First-principles data

crystal; space group; system; method; result
orthorhombic CdHgTe2(001) slab; Pnma, No. 62; d_slab = 6.0 Å; GGA-PBEsol; calculated minimum direct band gap 0.529 eV
KLiCu2Br4; I222; (001) surface, 12.5 Å film; HSE06; conduction band minimum below the vacuum level 2.68 eV